DFT results

According to harmonic transition-state theory on RPBE//rev-vdW-DF2, the H-transfer step from adsorbed CH2C(C)CH2O to the Ru(10-15) surface, CH2C(C)CH2O* → CH2C(C)CHO* + H* has a log10(k1/s⁻¹), forward step, T = 200 °C of 4.3, a log10(k1/s⁻¹), forward step, T = 300 °C of 5.8, a log10(k1/s⁻¹), forward step, T = 400 °C of 6.8 and a log₁₀(k_−1/s⁻¹), reverse step, per site with θ = 1 for each reacting adsorbate, T = 300 °C of 2.5.
According to harmonic transition-state theory on RPBE//rev-vdW-DF2, the reaction MoCp2Cl2* + Si(CH3)3* → MoCp2Cl* + SiCl(CH3)3* on Mo(110) (remark: the barrier may be far too high, as the path may not begin at the reactant's lowest pose) has a log10 of the site-normalized forward rate constant in s⁻¹ at unit coverages, 200 °C of -13.2, a log10 of the site-normalized forward rate constant in s⁻¹ at unit coverages, 300 °C of -8.5, a log10 of the site-normalized forward rate constant in s⁻¹ at unit coverages, 400 °C of -5.3 and a log₁₀(k_−1/s⁻¹), reverse step, per site with θ = 1 for each reacting adsorbate, T = 300 °C of -22.8.